{"formula": "inverse Heusler Fe2RhGe", "xc": "DFT (r2SCAN)", "Bader partial charge averaged over Fe sites [e]": 0.34, "Bader partial charge averaged over Rh sites [e]": -0.74, "Bader partial charge averaged over Ge sites [e]": 0.06}
{"formula": "Nb-W-Fe compound Nb2WFe", "sg": "P4/mmm, No. 123", "xc": "DFT (r2SCAN)", "formation energy [eV atom⁻¹]": 0.03}
{"formula": "BaMo6Te3S3", "sg": "P-6, No. 174", "xc": "hybrid DFT (HSE06)", "calculated electronic band gap [eV]": 0.11}
{"formula": "NbVRh", "sg": "Imma", "xc": "DFT (r2SCAN)", "Bader partial charge averaged over Nb sites [e]": 0.87, "Bader partial charge averaged over V sites [e]": 0.58, "Bader partial charge averaged over Rh sites [e]": -1.46}
{"formula": "Al8SiO14", "sg": "Pmc21", "xc": "DFT (r2SCAN)", "electron effective mass m* [mₑ]": 0.61}
{"formula": "Zr-Mn-Ir compound Zr4MnIr3", "sg": "I4/mmm, No. 139", "xc": "DFT (r2SCAN)", "spectral width of the hyperbolic regime [eV]": 0.00, "absorptive part ε2 of the interband dielectric function averaged from 800 to 2500 nm": 48}
{"formula": "Mg-Cu-Ga compound Mg2CuGa3", "sg": "Pmm2, No. 25", "xc": "DFT (r2SCAN)", "worst-axis ρ0λ [×10⁻¹⁶ Ω m²]": 16.8}
{"formula": "Cs3Ca2I7 (cesium calcium iodide)", "sg": "I4/mmm, No. 139", "xc": "r2SCAN+rVV10", "Cs 5p electron count per atom (filled states)": 6.0, "mean energy of the filled cesium 5p states measured from the valence band edge [eV]": -7.37, "I 5p electron count per atom (filled states)": 5.7, "mean energy of the filled iodine 5p states measured from the valence band edge [eV]": -1.08}
{"formula": "Ca3ScIn4", "sg": "P4/mmm", "xc": "DFT (r2SCAN)", "scandium electric field gradient (Vzz) [×10²¹ V/m²]": 1.69, "ηQ(Sc)": 0.00, "Sc quadrupolar coupling constant CQ (absolute value) [MHz]": 8.98, "highest ν_NQR(Sc) [MHz]": 1.92}
{"formula": "LaPtAuSn2", "sg": "P4/nmm", "xc": "DFT (r2SCAN)", "Re(ε) at 633 nm": 1.6, "imaginary permittivity ε″ at 633 nm": 17}
{"formula": "La3Ga2Si2 (lanthanum gallium silicide)", "sg": "C2/m, No. 12", "xc": "DFT (r2SCAN)", "C11 [GPa]": 111, "C12 [GPa]": 27.9, "C13 [GPa]": 34.6, "C22 [GPa]": 112, "C23 [GPa]": 42.8, "C33 [GPa]": 125}
{"formula": "NO3Br (bromine nitrate)", "sg": "P2_12_12_1, No. 19", "xc": "r2SCAN+rVV10", "Br quadrupolar coupling constant CQ (absolute value) [MHz]": 1085, "highest ν_NQR(Br) [MHz]": 542}